Calculated properties

r²SCAN run on interfacial Zr at coincident Mo(110)/TiN(001), solute occupying the most open Mo site, one per 0.84 nm², surface cells matched 12:10, rotated by 26.2°, TiN strained -1.9% and -4.1% (remark: not checked against measurements; an idealized interface, with no sites tried inside the TiN) finished: solute segregation energy, referenced to a substitutional site in bulk Mo (negative values favour segregation) = -0.72 eV